Simulation summary

[PBEsol] amorphous SiO2 surface model (OH coverage = 4.1 nm⁻²), band of the bend of OH bonded to Si (mixed with the motion of the slab's own bonds; the 3rd highest in wavenumber of 3 such; one mode per cell) at the reacting site before the step O-H* + O-MoOCl3* → (O)2MoOCl2* + HCl (earlier: MoOCl4 binds at O-H and loses Cl as HCl), 1.5 nm² cell (remark: not checked against measurements; one small patch, and a learned potential made the glass; rough, from few k-points): infrared intensity (per cell, summed over both in-plane directions) = 100 km/mol